Calculated properties

DFT (PBE) run on TiSi₂, thin film exposing the (001) face, ~8 Å thick, outermost Ti replaced by V finished: DOS near EF (about ±0.2 eV) = 0.688 states/eV per atom
WC run on PdNiGe (P4/nmm), (001) surface, 12.6 Å film finished: DOS near EF (about ±0.2 eV) = 0.194 states/eV per atom
SCAN run on rock-salt TiN (Fm-3m) finished: DOS near EF (about ±0.2 eV) = 0.409 states/eV per atom, average band velocity magnitude at EF = 7.323 10⁵ m/s
DFT (PBE) run on Zr2CN (R-3m), (11-20) surface, 8.2 Å film finished: DOS near EF (about ±0.2 eV) = 0.274 states/eV per atom